Calculations on hexagonal LaCd$_{3}$ (P6$_{3}$/mmc, no. 194) with HISS yield a density of states within about 0.4 eV of the Fermi level of 0.521 states/eV per atom.
With DFT-HSE06, we obtain for a neutral missing In atom ($\mathrm{V_{In}}$) in hexagonal Ti$_{4}$InGeC$_{2}$ (P-6m2, no. 187) (supercell size: 32 atoms) a density of states within about 0.4 eV of the Fermi level of 0.380 states/eV per atom.
Calculations on an As dopant on a Se site ($\mathrm{As_{Se}}$) (site 1 of 2) in monoclinic ordered In$_{2}$S$_{1.5}$SeTe$_{0.5}$ (Cm, no. 8) (substitution level 1/6) with DFT (LDA) yield a density of states within about 0.4 eV of the Fermi level of 0.283 states/eV per atom.
With DFT-PBEsol, we obtain for a Mn dopant on a Fe site ($\mathrm{Mn_{Fe}}$) (12-fold site) in tetragonal Fe$_{6}$Ga$_{2}$N (P4/mmm, no. 123) (substitution level 1/24) a density of states within about 0.4 eV of the Fermi level of 0.900 states/eV per atom, a spin polarisation near the Fermi level of -27.04 %, a net spin moment of the cell of 36.5 μB and a largest spin moment on one atom of 2.407 μB.
Calculations on an Au dopant on a Rh site ($\mathrm{Au_{Rh}}$) in tetragonal Ru$_{2}$RhAl$_{3}$ (P4/mmm, no. 123) (substitution level 1/4) with r2SCAN+rVV10 yield a density of states within about 0.4 eV of the Fermi level of 0.480 states/eV per atom.
Calculations on a Ga dopant on an Ir site ($\mathrm{Ga_{Ir}}$) in L10 VIr (dopant: Ga, 25%) with r2SCAN+SOC yield a density of states within about 0.4 eV of the Fermi level of 0.884 states/eV per atom.
With DFT-HSE06, we obtain for La4Ni3O8 (Fmmm) a density of states within about 0.4 eV of the Fermi level of 0.203 states/eV per atom.
With optB88-vdW, we obtain for a neutral missing La atom ($\mathrm{V_{La}}$) in rhombohedral LaYS$_{2}$ (R-3m, no. 166) (supercell size: 28 atoms) a density of states within about 0.4 eV of the Fermi level of 0.456 states/eV per atom.
With DFT-PBEsol, we obtain for a neutral Ge-on-Ni antisite ($\mathrm{Ge_{Ni}}$) in rhombohedral SrNiGe$_{2}$ (R-3m, no. 166) (supercell size: 32 atoms) a density of states within about 0.4 eV of the Fermi level of 0.329 states/eV per atom.
Calculations on a neutral Ge vacancy (site 3 of 3) in IrGe2 (C2/m) (36-atom cell) with HSE12 yield a density of states within about 0.4 eV of the Fermi level of 0.286 states/eV per atom.
Calculations on tetragonal BaRhIrSn$_{2}$ (P4/nmm, no. 129) with HSEsol yield a density of states within about 0.4 eV of the Fermi level of 0.511 states/eV per atom.
Calculations on ZrCoNiZn (F-43m) with DFT-r2SCAN yield a density of states within about 0.4 eV of the Fermi level of 0.706 states/eV per atom.
With SG4, we obtain for a Li dopant on a Zn site ($\mathrm{Li_{Zn}}$) in Ti$_{2}$ZnN MAX phase (substitution level 1/8) a density of states within about 0.4 eV of the Fermi level of 0.601 states/eV per atom.
Calculations on a Sn dopant on a Sb site ($\mathrm{Sn_{Sb}}$) (site 1 of 2) in tetragonal Sc$_{8}$BiSb$_{5}$ (I-4, no. 82) (substitution level 1/10) with DFT-PBEsol yield a density of states within about 0.4 eV of the Fermi level of 0.938 states/eV per atom.
Calculations on an indium dopant on a germanium site in tetragonal SrPdCuGe2 (I-4m2, tetragonal) (on 1 of 10 sublattice sites) with DFT-HSE06 yield a density of states within about 0.4 eV of the Fermi level of 0.357 states/eV per atom.
With DFT-HSE06, we obtain for a Cd dopant on an In site ($\mathrm{Cd_{In}}$) in TiAl3-type Pd$_{3}$In (substitution level 1/8) a density of states within about 0.4 eV of the Fermi level of 0.303 states/eV per atom.